{"compound": "surface reaction RuO(C₂H₅)F₃* + H* ⟶ RuOF₃* + C₂H₆* on the Ru(0001) slab", "method": "r²SCAN+rVV10//rev-vdW-DF2", "remark": "the same calculation in rev-vdW-DF2 missed its lab check; only an estimate, as no saddle converged", "activation barrier from the separately adsorbed reactants [eV]": 1.25}
{"compound": "reaction Mo((CH3)3CN)2(N(CH3)2)2* + H* → Mo((CH3)3CN)2(N(CH3)2)* + HN(CH3)2* on Mo(110) precovered with 4.6 H per nm²", "system": "supercell area of 1.75 nm²", "method": "rev-vdW-DF2", "remark": "this method missed its lab check on clean surfaces' barriers; the barrier may be too low, as DFT didn't follow the whole path; DFT didn't follow the whole path", "activation barrier from the separately adsorbed reactants [eV]": 1.56}